Computed values

NiAs-type PtSn(10-10) surface, film thickness 14.3 Å
functional: DFT (r2SCAN)
mean distance to the nearest neighbour: 2.714 Å
distance between the film's outermost nuclei: 12.78 Å
shortest distance between two atoms: 2.697 Å

rhombohedral ZnHgTe<sub>2</sub>(11-20) surface (space group R3m, no. 160), film thickness 6.8 Å
functional: DFT-PBE
mean distance to the nearest neighbour: 2.686 Å
distance between the film's outermost nuclei: 5.080 Å
shortest distance between two atoms: 2.624 Å

orthorhombic TiMo<sub>2</sub>RuN<sub>2</sub>(100) surface (space group Imm2, no. 44), film thickness 8.3 Å
functional: DFT-PBEsol
mean distance to the nearest neighbour: 2.039 Å
distance between the film's outermost nuclei: 6.694 Å
shortest distance between two atoms: 1.976 Å

monoclinic Mg<sub>2</sub>MnB<sub>6</sub>(001) surface (space group C2/m, no. 12), film thickness 12.3 Å
functional: DFT-PBEsol
mean distance to the nearest neighbour: 1.900 Å
distance between the film's outermost nuclei: 10.45 Å
shortest distance between two atoms: 1.617 Å